Calculated properties

Formula	Symmetry	System	Theory	Remark	Result
monoclinic Nb3TaN5	Cm	-	r²SCAN	-	mean density of states in a window of roughly ±0.4 eV centred on E_F 0.209 states/eV per atom; energy relative to the composition-weighted average of Ta4N5 and Nb4N5 in their I4/m forms -8.345 meV atom⁻¹
orthorhombic BiFeO4	Cmmm	neutral bismuth-on-iron antisite defect, 24-atom cell	HSE12	-	net spin magnetisation per cell 14.32 Bohr magnetons; maximum local spin moment 4.229 Bohr magnetons
rhombohedral Nb3Ta5C8	R-3m	oxygen dopant on a carbon site (site 1 of 4), 12.5% O	r²SCAN	-	mean density of states in a window of roughly ±0.4 eV centred on E_F 0.335 states/eV per atom
(101) tetragonal InPu surface	P4/mmm	10.5 Å film	PBEsol+SOC	doubtful: the cells may be in different spin or electronic states, so their differences needn't come from the stated change	maximum local spin moment 5.200 Bohr magnetons; highest atom-resolved orbital moment m_L in absolute value 2.328 Bohr magnetons